- Pb4S3Se in R-3m, neutral sulfur vacancy defect (Vac_S) (site 2 of 2), 32-atom supercell: DFT (LDA) calculated E_gap (HOMO-LUMO) 0.000 eV
- B19 TiPd in Pmma, (100) surface, 13.6 Å film: hybrid DFT (HSE06) (remark: doubtful: it includes the strain energy of another functional's geometry) E_surf 1.86 J m⁻²
- In5Ga3Se8 in Pm, S substituting for Se (site 8 of 8), 1 in 16: rVV10 substitution energy -0.31 eV
- MgCdZnSe3 in P3m1, substitutional phosphorus on the selenium site (P_Se) (next to 1 Cd and 3 Mg), substitution level 1/12: hybrid DFT (HSE06) (remark: doubtful: it includes the strain energy of another functional's geometry) substitution energy 3.20 eV
- Zr4VCN4 in I4mm, (110) surface, 4.5 Å film: DFT (r2SCAN) average distance from each atom to its closest neighbor 2.145 Å, z_max − z_min of the slab's atomic positions 2.246 Å, minimum nearest-neighbour distance 2.041 Å
- NbTe4 in P4/mcc: DFT (r2SCAN) formation energy per atom -0.36 eV atom⁻¹
- Hf2Si in I4/mcm, Pd substituting for Si, 12.5% Pd: rMS-RPBEl density of states within about 0.4 eV of the Fermi energy 0.640 states/eV per atom
- Sc5GeTe5 in C2/m, (100) surface, 6.0 Å film: hybrid DFT (HSE06) (remark: doubtful: it includes the strain energy of another functional's geometry) E_surf 1.02 J m⁻²
- TiV3C2P2 in P3m1, (11-20) surface plane, 7.6 Å thick layer: DFT (r2SCAN) E_surf 2.60 J m⁻²
- CoCuIn3 in P3m1, (11-20) surface plane, 8.8 Å thick layer: DFT (PBEsol) E_surf 1.04 J m⁻²
- Pd3PtZnCd in I4/mmm: hybrid DFT (HSE06) calculated E_gap 0.00 eV
- Ti4GaGeN2 in P-6m2: PET-OMAD-S (machine-learned potential) atomic volume 12.5 Å3/atom